First-principles data

According to anisotropic Eliashberg theory in PBEsol, Sr6MgCd [P4/mmm] has an anisotropic Eliashberg Tc of 0.0 K.
At the anisotropic Eliashberg theory in PBEsol level, NiAs-type platinum monobismuthide shows an anisotropic Eliashberg Tc of 0.6 K. Measurements on it find a superconducting temperature of 1.21 K (B8_1).
At the anisotropic Eliashberg theory in PBEsol level, CdMoZr₂ [P4/mmm] shows an anisotropic Eliashberg Tc of 2.3 K.
According to anisotropic Eliashberg theory in PBEsol, Pd₂SrKH₄ [P4/mmm] has an anisotropic Eliashberg Tc of 0.0 K.
According to anisotropic Eliashberg theory in PBEsol, Al₂PtPd [Fm-3m] has an anisotropic Eliashberg Tc of 3.0 K.
According to anisotropic Eliashberg theory in PBEsol, CsCl-type ZnZr has an anisotropic Eliashberg Tc of 0.0 K.
According to anisotropic Eliashberg theory in PBEsol, NaAcRh4 [F-43m] has an anisotropic Eliashberg Tc of 19.3 K.
At the anisotropic Eliashberg theory in PBEsol level, CoLaGe₃ [I4mm] shows an anisotropic Eliashberg Tc of 0.0 K.
According to anisotropic Eliashberg theory in PBEsol, Li2ScIn [Fm-3m] has an anisotropic Eliashberg Tc of 0.0 K.
According to anisotropic Eliashberg theory in PBEsol, In₅IrYb [P4/mmm] has an anisotropic Eliashberg Tc of 0.0 K.
At the anisotropic Eliashberg theory in PBEsol level, NbBe5 [P6/mmm] shows an anisotropic Eliashberg Tc of 2.4 K.
According to anisotropic Eliashberg theory in PBEsol, OsTc₂ [P6₃/mmc] has an anisotropic Eliashberg Tc of 4.9 K.
According to anisotropic Eliashberg theory in PBEsol, SnZr₂Sc [P4/mmm] has an anisotropic Eliashberg Tc of 6.9 K.
At the anisotropic Eliashberg theory in PBEsol level, YLaTe [I4/mmm] shows an anisotropic Eliashberg Tc of 0.4 K.
According to anisotropic Eliashberg theory in PBEsol, RhZr₄As [I422] has an anisotropic Eliashberg Tc of 1.5 K.
At the anisotropic Eliashberg theory in PBEsol level, Be₂NaAs₂ [P-3m1] shows an anisotropic Eliashberg Tc of 1.5 K.
According to anisotropic Eliashberg theory in PBEsol, BeThSi [P6₃/mmc] has an anisotropic Eliashberg Tc of 0.0 K.
At the anisotropic Eliashberg theory in PBEsol level, beta′-ZnAg shows an anisotropic Eliashberg Tc of 0.0 K.
According to anisotropic Eliashberg theory in PBEsol, AlTc₂Si₂ [I4/mmm] has an anisotropic Eliashberg Tc of 8.5 K.
At the anisotropic Eliashberg theory in PBEsol level, InHg₃ [Pm-3m] shows an anisotropic Eliashberg Tc of 2.4 K.
According to anisotropic Eliashberg theory in PBEsol, InSn3Te4 [Pm-3m] has an anisotropic Eliashberg Tc of 0.8 K.
At the anisotropic Eliashberg theory in PBEsol level, RaAgAu [P63/mmc] shows an anisotropic Eliashberg Tc of 0.0 K.
At the anisotropic Eliashberg theory in PBEsol level, LiLuHg6 [P-6m2] shows an anisotropic Eliashberg Tc of 1.2 K.
At the anisotropic Eliashberg theory in PBEsol level, In₂HgPdRa [I4mm] shows an anisotropic Eliashberg Tc of 1.4 K.